Simulation summary

Task: estimate the DFT-HSE06 result for the (100) facet of Mn2Fe5Co (space group #107) (film thickness 7.9 Å) (remark: doubtful: it includes the strain energy of another functional's geometry).
Answer: surface energy σ 1.7 J/m²